Calculated properties

[PBEsol ΔSCF on r²SCAN+rVV10 geometries] bare, unpassivated (0001) surface of the α polymorph of Al2O3, surface O atom (bonded to 3 Al, and to W of the adsorbate; 0.2 Å below the adsorbate-free surface's top heavy atom; one of 2 alike) beside the adsorbed product of the step WF5* → WF4* + F* (earlier: WF6 dissociates at its bond to F), adsorbate coverage of 0.73 per nm² (remark: its lab check passed, but had no case like this; the product may have lower forms): EB(O 1s) (adsorbate-free surface E_vac = 0, calibrated to one experimental line) = 537.13 eV, binding energy offset of the oxygen 1s photoemission peak from the substrate's own peak = 1.66 eV
[r²SCAN] amorphous gallium zinc oxide with an atomic Ga:Zn ratio of 1:1, O atom (bonded to 1 Ga and 2 Zn; 2.69 Å from the defect) at an O vacancy holding one H (charge -1; as H on metal; the missing O was bonded to 2 Ga and 1 Zn; nearest metals Ga at 1.4 Å, Ga at 2.0 Å, Zn at 2.0 Å, Ga at 3.3 Å and Ga at 3.5 Å) (remark: not checked against measurements; a learned potential made the glass; metals trap two of the electrons; includes a lasting rearrangement of the glass; without the cell's charged background, about 0.2 eV higher per unit of positive charge; with the core hole its sign may differ): O 1s binding energy shift in the initial-state approximation, relative to the O mean in the pristine film = -0.60 eV, O 1s binding energy shift without final-state effects, relative to the same atom in the absence of the defect = -0.05 eV
[HSE] an O vacancy with added 2 H near the interface of HfO2 on GaN(0001), 0.8 Å into the amorphous HfO2 from interface 1, the Ga face, (0001), of GaN against HfO2 (remark: one site in one model; the passivant doesn't stay bonded at the defect): net magnetic moment (spin only) in charge state +4 = 0.00 μB
[HSE06 on r²SCAN geometries] amorphous gallium zinc oxide with an atomic Ga:Zn ratio of 1:5, Ga atom (bonded to 4 O; 3.80 Å from the defect) at an O vacancy (charge 0; the missing O was bonded to 1 Ga and 2 Zn; nearest metals Zn at 1.6 Å, Zn at 1.6 Å, Ga at 1.6 Å, Zn at 3.2 Å and Zn at 3.4 Å) (remark: such values missed their lab check; a learned potential made the glass): ⁷¹Ga quadrupolar coupling constant C_Q = 10.3 MHz
[harmonic transition-state theory on r²SCAN+rVV10//rev-vdW-DF2] reaction Ru(cymene)(chd)* + O* → Ru(chd)* + cyclo[C(CH(CH3)2)CHCHC(CH3)(O)CHCH]* on Ru(10-15), chd: 1,3-cyclohexadiene, cymene: p-cymene (remark: the same calculation in rev-vdW-DF2 missed its lab check on barriers; an adsorbate's ring lies on the surface, and has nearly left its metal; the barrier may be far too high, as the path may not begin at the reactant's lowest pose): log10 k_fwd (s⁻¹ per site, unit coverages) at 200 °C = -19.7, log10 k_fwd (s⁻¹ per site, unit coverages) at 300 °C = -14.1, log10 k_fwd (s⁻¹ per site, unit coverages) at 400 °C = -10.1
[HSE] Pca2₁ HfO2 with Ba on 6.25% and Ta on 12.5% of the cation sites, fully relaxed (zero stress), one Hf26Ta4Ba2O64 SQS realization, single ferroelectric domain, Voigt axes 1 ∥ long lattice vector and 3 ∥ P counted from fluorite (remark: not checked against measurements): d33 = -3.1 pm/V, d31 = -11.2 pm/V, d32 = -2.6 pm/V, d15 = -8.1 pm/V, d24 = 3.2 pm/V, d33,f (clamped film, along c) = -5.82 pm/V
[LC-ωPBE-D3(BJ)/SMD//B3LYP-D4] reaction of HBr with Zn(OH)(TeH)(H2O)2 in water to give ZnBr(OH)(H2O)2 and TeH2, in pure water, 1 M undissociated molecules, continuum solvation only (remark: checked against only a few measurements): Gibbs free energy of reaction at 25 °C = -46.8 kJ/mol
[HSE] interstitial oxygen close to the interface of o-HfO2(100) with amorphous SiO2, 0.1 Å into the orthorhombic HfO2 from interface 1, bonded to 4 Hf at charge +1, bonded to 3 Hf at charge -2 (remark: one site in one model; its depth differs with its charge; this method missed its lab check): isotropic HFCC (17O) of the atom with the largest spin population, charge state -1 = -71.6 MHz
[PBE0-D3(BJ)/SMD//B3LYP-D4] the aqueous cleavage of the Si-Si bond of SiHF2-SiH3 (a cluster model of silicon) by HF2⁻ with NH4⁺, 3 further explicit waters, etchant at 1 mol/L, its parts already together, associative path (remark: this method missed its lab check): Gibbs free energy change ΔG from the free reactants to the 3rd intermediate (bond broken, central atom bearing a new group) at 25 °C = 40.5 kJ/mol, relative Gibbs energy of the post-reaction complex (25 °C, separated reactants as zero) = -115.5 kJ/mol
[binary-encounter-Bethe (BEB) theory on G0W0 levels//ωB97X-D3(BJ)] gaseous RhBr4, name: rhodium tetrabromide (remark: not checked against measurements): peak electron-impact total ionization cross section (TICS) = 22.6 Å², electron ionization (EI) cross-section peak energy = 64 eV
[r²SCAN+rVV10] α-cristobalite SiO2(101) with 4.9 single silanols per nm², band of the O-H stretch of hydrogen-bonded OH bonded to Si (one mode per cell) at the reacting site after the step O-MoCl3(OH)* + H2O → O-MoCl2(OH)2* + HCl (earlier: MoCl5 binds at O-H and loses Cl as HCl, then H2O replaces the grafted group's Cl with OH, releasing HCl), 1.6 nm² cell (remark: the product may have lower forms): average length of the stretching bonds = 0.973 Å, longitudinal interatomic force constant (Cartesian IFC) of the bond = 43.8 eV/Å², H···O hydrogen bond distance = 1.88 Å
[ωB97X-D3(BJ)] the transition state of the gas-phase ligand exchange Pt(CH3)2(cod) + GeH4 → PtH(CH3)(cod) + GeH3CH3, singlet path, step 2 of 2; cod: 1,5-cyclooctadiene: r(Pt–C) of the scissile bond = 2.41 Å, Mayer bond order (MBO) of the Pt–C bond cleaved during the reaction = 0.37, r(Ge–H) of the scissile bond = 2.47 Å, Mayer bond order (MBO) of the Ge–H bond cleaved during the reaction = 0.07, Pt-H internuclear distance for the bond formed in going from reactants to products = 1.62 Å, MBO of the Pt–H bond that forms in the reaction = 0.73